Lu on Hf's site next to interstitial Cu in monoclinic HfO2 (P21/c) (charge -1, spin 1/2, about C1 symmetry, nucleus: Hf with 7 O at 2.07 to 2.28 Å and 1 Cu at 2.69 Å, 2.69 Å from the atom with the most spin) was studied in DD-PBE0 on HSE06 geometries (remark: this charge is never the stable one), where its spin density integrated over the atom's Voronoi cell equals 0.099 electrons.
A gallium–silicon defect pair (Ga_Si–Si_C) in 4H-silicon carbide (4H polytype, charge 0, spin 1/2, on the hexagonal site of Si and the quasi-cubic site of C, about Cs symmetry, nucleus: Si with 3 Si at 2.15 to 2.16 Å and 1 Ga at 2.29 Å, part of the defect and with the most spin) was studied in DD-PBE0 on HSE06 geometries, where its spin density integrated over the atom's Voronoi cell equals 0.339 electrons.
Within r²SCAN on HSE06 geometries, an aluminum–silicon defect pair (Al_Zr–Si_Zr) in monoclinic zirconium dioxide (P21/c, no. 14) (charge 0, spin 1/2, about C1 symmetry, nucleus: Si with 4 O at 1.64 to 1.66 Å, part of the defect, 2.89 Å from the atom with the most spin) (remark: a lower, rearranged state exists) is found to have a spin density integrated over the atom's Voronoi cell of -0.005 electrons.